Calculated properties

We ran transition-state theory with Eckart tunneling on r2SCAN-D4//ωB97X-D3(BJ) on the protolytic elimination of H2 from SiH2ClN(CH3)2 + HCl to form SiHCl2N(CH3)2 in the gas phase (remark: the same calculation in ωB97M-V missed its lab check on rates) and found that its common logarithm of the high-pressure limiting rate coefficient in cm³ molecule⁻¹ s⁻¹ at 100 °C is -28.5, its common logarithm of the high-pressure limiting rate coefficient in cm³ molecule⁻¹ s⁻¹ at 200 °C is -25.2, its common logarithm of the high-pressure limiting rate coefficient in cm³ molecule⁻¹ s⁻¹ at 300 °C is -23.1 and its common logarithm of the high-pressure limiting rate coefficient in cm³ molecule⁻¹ s⁻¹ at 400 °C is -21.5. When the gas-phase protolysis Mo((CH3)3CN)2Cl2 + N2H4 → Mo((CH3)3CN)2(NH2NH)Cl + HCl is calculated with transition-state theory with Eckart tunneling on ωB97M-V//ωB97X-D3(BJ) (remark: this method missed its lab check on rates), the common logarithm of the high-pressure limiting rate coefficient in cm³ molecule⁻¹ s⁻¹ at 100 °C is -17.7, the common logarithm of the high-pressure limiting rate coefficient in cm³ molecule⁻¹ s⁻¹ at 200 °C is -17.0, the common logarithm of the high-pressure limiting rate coefficient in cm³ molecule⁻¹ s⁻¹ at 300 °C is -16.6 and the common logarithm of the high-pressure limiting rate coefficient in cm³ molecule⁻¹ s⁻¹ at 400 °C is -16.3. We ran transition-state theory with Eckart tunneling on r2SCAN-D4//ωB97X-D3(BJ) on the reaction Ir(hfac)(CO)2 + N2H4 → Ir(NH2NH)(CO)2 + Hhfac in the gas phase (Hhfac: hexafluoroacetylacetone (enol), hfac: hexafluoroacetylacetonate) (remark: the same calculation in ωB97M-V missed its lab check on rates) and found that its common logarithm of the high-pressure limiting rate coefficient in cm³ molecule⁻¹ s⁻¹ at 100 °C is -21.0, its common logarithm of the high-pressure limiting rate coefficient in cm³ molecule⁻¹ s⁻¹ at 200 °C is -19.7, its common logarithm of the high-pressure limiting rate coefficient in cm³ molecule⁻¹ s⁻¹ at 300 °C is -18.9 and its common logarithm of the high-pressure limiting rate coefficient in cm³ molecule⁻¹ s⁻¹ at 400 °C is -18.3. We ran transition-state theory with Eckart tunneling on r2SCAN-D4//ωB97X-D3(BJ) on the gas-phase protolysis YCp3 + HI → YCp2I + CpH (remark: the same calculation in ωB97M-V missed its lab check on rates) and found that its common logarithm of the high-pressure limiting rate coefficient in cm³ molecule⁻¹ s⁻¹ at 100 °C is -11.4, its common logarithm of the high-pressure limiting rate coefficient in cm³ molecule⁻¹ s⁻¹ at 200 °C is -11.8, its common logarithm of the high-pressure limiting rate coefficient in cm³ molecule⁻¹ s⁻¹ at 300 °C is -12.0 and its common logarithm of the high-pressure limiting rate coefficient in cm³ molecule⁻¹ s⁻¹ at 400 °C is -12.1. When the gas-phase protolysis TaH3Cp2 + N2H4 → TaH3(NH2NH)Cp + CpH is calculated with transition-state theory with Eckart tunneling on PW6B95-D3(BJ)//ωB97X-D3(BJ) (remark: the same calculation in ωB97M-V missed its lab check on rates), the common logarithm of the high-pressure limiting rate coefficient in cm³ molecule⁻¹ s⁻¹ at 100 °C is -34.0, the common logarithm of the high-pressure limiting rate coefficient in cm³ molecule⁻¹ s⁻¹ at 200 °C is -29.9, the common logarithm of the high-pressure limiting rate coefficient in cm³ molecule⁻¹ s⁻¹ at 300 °C is -27.2 and the common logarithm of the high-pressure limiting rate coefficient in cm³ molecule⁻¹ s⁻¹ at 400 °C is -25.2. When the gas-phase reaction of Rh(C2H4)2(acac) with HI to give RhH(C2H4)2(acac)I (acac: acetylacetonate) is calculated with transition-state theory with Eckart tunneling on PW6B95-D3(BJ)//ωB97X-D3(BJ) (remark: the same calculation in ωB97M-V missed its lab check on rates; part of the path wasn't followed, so the barrier may be higher; may be far slower at low pressure), the common logarithm of the high-pressure limiting rate coefficient in cm³ molecule⁻¹ s⁻¹ at 100 °C is -15.5, the common logarithm of the high-pressure limiting rate coefficient in cm³ molecule⁻¹ s⁻¹ at 200 °C is -15.1, the common logarithm of the high-pressure limiting rate coefficient in cm³ molecule⁻¹ s⁻¹ at 300 °C is -14.9 and the common logarithm of the high-pressure limiting rate coefficient in cm³ molecule⁻¹ s⁻¹ at 400 °C is -14.7. When the ligand redistribution MoOCl3(g) + Zn(C2H5)2(g) → MoO(C2H5)Cl2(g) + Zn(C2H5)Cl(g) is calculated with transition-state theory with Eckart tunneling on PW6B95-D3(BJ)//ωB97X-D3(BJ) (remark: not checked against measurements; a lower saddle may exist; overstated, as the saddle lies below the reactants), the common logarithm of the high-pressure limiting rate coefficient in cm³ molecule⁻¹ s⁻¹ at 100 °C is -13.6, the common logarithm of the high-pressure limiting rate coefficient in cm³ molecule⁻¹ s⁻¹ at 200 °C is -14.2, the common logarithm of the high-pressure limiting rate coefficient in cm³ molecule⁻¹ s⁻¹ at 300 °C is -14.5 and the common logarithm of the high-pressure limiting rate coefficient in cm³ molecule⁻¹ s⁻¹ at 400 °C is -14.8. When the gas-phase silylation Hf(N(CH3)2)3Cp + Si2H6 → Hf(N(CH3)2)2(SiH3)Cp + SiH3N(CH3)2 is calculated with transition-state theory with Eckart tunneling on ωB97M-V//ωB97X-D3(BJ) (remark: not checked against measurements), the common logarithm of the high-pressure limiting rate coefficient in cm³ molecule⁻¹ s⁻¹ at 100 °C is -28.7, the common logarithm of the high-pressure limiting rate coefficient in cm³ molecule⁻¹ s⁻¹ at 200 °C is -26.3, the common logarithm of the high-pressure limiting rate coefficient in cm³ molecule⁻¹ s⁻¹ at 300 °C is -24.7 and the common logarithm of the high-pressure limiting rate coefficient in cm³ molecule⁻¹ s⁻¹ at 400 °C is -23.5. We ran transition-state theory with Eckart tunneling on PW6B95-D3(BJ)//ωB97X-D3(BJ) on the gas-phase abstraction Si(CH3)4 + Cl → Si(CH2)(CH3)3 + HCl and found that its common logarithm of the high-pressure limiting rate coefficient in cm³ molecule⁻¹ s⁻¹ at 100 °C is -9.4, its common logarithm of the high-pressure limiting rate coefficient in cm³ molecule⁻¹ s⁻¹ at 200 °C is -9.4, its common logarithm of the high-pressure limiting rate coefficient in cm³ molecule⁻¹ s⁻¹ at 300 °C is -9.4 and its common logarithm of the high-pressure limiting rate coefficient in cm³ molecule⁻¹ s⁻¹ at 400 °C is -9.5. When the O-atom transfer RuCl4(g) + N2O(g) → RuOCl4(g) + N2(g) is calculated with transition-state theory with Eckart tunneling on PBE0-D3(BJ)//ωB97X-D3(BJ) (remark: the same calculation in ωB97M-V missed its lab check on rates; a ground state's spin is unsure; spin-contaminated; a far lower saddle may exist), the common logarithm of the high-pressure limiting rate coefficient in cm³ molecule⁻¹ s⁻¹ at 100 °C is -35.5, the common logarithm of the high-pressure limiting rate coefficient in cm³ molecule⁻¹ s⁻¹ at 200 °C is -30.6, the common logarithm of the high-pressure limiting rate coefficient in cm³ molecule⁻¹ s⁻¹ at 300 °C is -27.4 and the common logarithm of the high-pressure limiting rate coefficient in cm³ molecule⁻¹ s⁻¹ at 400 °C is -25.2. We ran transition-state theory with Eckart tunneling on CCSD(T)//ωB97X-D3(BJ) on the protolytic elimination of HF from WOCl3F + HCl to form WOCl4 in the gas phase (remark: the same calculation in ωB97M-V missed its lab check on rates; its basis overbinds saddles with such heavy atoms, so the barrier is probably too low) and found that its common logarithm of the high-pressure limiting rate coefficient in cm³ molecule⁻¹ s⁻¹ at 100 °C is -20.5, its common logarithm of the high-pressure limiting rate coefficient in cm³ molecule⁻¹ s⁻¹ at 200 °C is -19.1, its common logarithm of the high-pressure limiting rate coefficient in cm³ molecule⁻¹ s⁻¹ at 300 °C is -18.1 and its common logarithm of the high-pressure limiting rate coefficient in cm³ molecule⁻¹ s⁻¹ at 400 °C is -17.4. We ran transition-state theory with Eckart tunneling on PW6B95-D3(BJ)//ωB97X-D3(BJ) on the protolytic elimination of H2 from SiHCl3 + PH3 to form PH2SiCl3 in the gas phase (remark: the same calculation in ωB97M-V missed its lab check on rates) and found that its common logarithm of the high-pressure limiting rate coefficient in cm³ molecule⁻¹ s⁻¹ at 100 °C is -44.0, its common logarithm of the high-pressure limiting rate coefficient in cm³ molecule⁻¹ s⁻¹ at 200 °C is -37.8, its common logarithm of the high-pressure limiting rate coefficient in cm³ molecule⁻¹ s⁻¹ at 300 °C is -33.6 and its common logarithm of the high-pressure limiting rate coefficient in cm³ molecule⁻¹ s⁻¹ at 400 °C is -30.6. When the gas-phase ligand exchange WOF4 + BCl3 → WOClF3 + BCl2F is calculated with transition-state theory with Eckart tunneling on PBE0-D3(BJ)//ωB97X-D3(BJ) (remark: not checked against measurements), the common logarithm of the high-pressure limiting rate coefficient in cm³ molecule⁻¹ s⁻¹ at 100 °C is -17.9, the common logarithm of the high-pressure limiting rate coefficient in cm³ molecule⁻¹ s⁻¹ at 200 °C is -17.2, the common logarithm of the high-pressure limiting rate coefficient in cm³ molecule⁻¹ s⁻¹ at 300 °C is -16.7 and the common logarithm of the high-pressure limiting rate coefficient in cm³ molecule⁻¹ s⁻¹ at 400 °C is -16.4. When the ligand redistribution GeH3Cl(g) + BH3(g) → GeH4(g) + BH2Cl(g) is calculated with transition-state theory with Eckart tunneling on ωB97M-V//ωB97X-D3(BJ) (remark: not checked against measurements), the common logarithm of the high-pressure limiting rate coefficient in cm³ molecule⁻¹ s⁻¹ at 100 °C is -19.0, the common logarithm of the high-pressure limiting rate coefficient in cm³ molecule⁻¹ s⁻¹ at 200 °C is -17.6, the common logarithm of the high-pressure limiting rate coefficient in cm³ molecule⁻¹ s⁻¹ at 300 °C is -16.7 and the common logarithm of the high-pressure limiting rate coefficient in cm³ molecule⁻¹ s⁻¹ at 400 °C is -16.1. When the gas-phase protolysis Pt(CH3)2CpI + HI → Pt(CH3)CpI2 + CH4 is calculated with transition-state theory with Eckart tunneling on PW6B95-D3(BJ)//ωB97X-D3(BJ) (remark: the same calculation in ωB97M-V missed its lab check on rates), the common logarithm of the high-pressure limiting rate coefficient in cm³ molecule⁻¹ s⁻¹ at 100 °C is -28.4, the common logarithm of the high-pressure limiting rate coefficient in cm³ molecule⁻¹ s⁻¹ at 200 °C is -25.4, the common logarithm of the high-pressure limiting rate coefficient in cm³ molecule⁻¹ s⁻¹ at 300 °C is -23.3 and the common logarithm of the high-pressure limiting rate coefficient in cm³ molecule⁻¹ s⁻¹ at 400 °C is -21.9. When the gas-phase abstraction W((CH3)3CN)2(N(CH3)2)2 + CH3 → W(CH3C(CH2)(CH3)N)((CH3)3CN)(N(CH3)2)2 + CH4 is calculated with transition-state theory with Eckart tunneling on PW6B95-D3(BJ)//ωB97X-D3(BJ) (remark: not checked against measurements), the common logarithm of the high-pressure limiting rate coefficient in cm³ molecule⁻¹ s⁻¹ at 100 °C is -18.1, the common logarithm of the high-pressure limiting rate coefficient in cm³ molecule⁻¹ s⁻¹ at 200 °C is -17.3, the common logarithm of the high-pressure limiting rate coefficient in cm³ molecule⁻¹ s⁻¹ at 300 °C is -16.7 and the common logarithm of the high-pressure limiting rate coefficient in cm³ molecule⁻¹ s⁻¹ at 400 °C is -16.1.